Simulation summary

cubic Be4 Cr1 Mn1 in F-43m, #216 was studied in r2SCAN, where its magnetic moment per atom equals 0.14 Bohr magnetons per atom.